crystal	space group	theory	result
SrAl2(PO4)2F2	P212121	r²SCAN	elastic stiffness C44 41.9 GPa; elastic stiffness C55 81.1 GPa; elastic stiffness C66 90.6 GPa
KH4C2PO6	P21	r²SCAN	elastic stiffness C11 24.1 GPa; elastic stiffness C12 11.3 GPa; elastic stiffness C13 17.3 GPa; elastic stiffness C22 49.1 GPa; elastic stiffness C23 10.7 GPa; elastic stiffness C33 46.2 GPa
Sr2(SO3)(SO4)	Cm	r²SCAN	elastic stiffness C46 12.7 GPa
Se	C2221	r²SCAN+rVV10 and r²SCAN	elastic stiffness C44 13.6 GPa; elastic stiffness C55 3.1 GPa; elastic stiffness C66 4.0 GPa
NaLa2(CO3)3F	P-6m2	r²SCAN	elastic stiffness C11 177 GPa; elastic stiffness C12 86.0 GPa; elastic stiffness C13 50.6 GPa; elastic stiffness C33 161 GPa; elastic stiffness C44 24.6 GPa
FeRhNbO6	P42nm	PBEsol+U	elastic stiffness C11 265 GPa; elastic stiffness C12 204 GPa; elastic stiffness C13 169 GPa; elastic stiffness C33 365 GPa; elastic stiffness C44 83.1 GPa; elastic stiffness C66 193 GPa
Mg3Se2S	Cc	r²SCAN+rVV10 and r²SCAN	elastic stiffness C46 -8.3 GPa
SrPbSiO4	P212121	r²SCAN	elastic stiffness C44 46.2 GPa; elastic stiffness C55 48.2 GPa; elastic stiffness C66 40.3 GPa
La3AgSiS7	P63	r²SCAN	elastic stiffness C11 110 GPa; elastic stiffness C12 38.2 GPa; elastic stiffness C13 47.2 GPa; elastic stiffness C33 117 GPa; elastic stiffness C44 33.3 GPa
PbB4O7	Pmn21	r²SCAN	elastic stiffness C44 116 GPa; elastic stiffness C55 134 GPa; elastic stiffness C66 129 GPa
LaZrF7	P21	r²SCAN	elastic stiffness C11 80.0 GPa; elastic stiffness C12 49.2 GPa; elastic stiffness C13 25.3 GPa; elastic stiffness C22 51.1 GPa; elastic stiffness C23 15.7 GPa; elastic stiffness C33 110 GPa
MgInGaTe4	I-4	r²SCAN+rVV10 and r²SCAN	elastic stiffness C16 1.4 GPa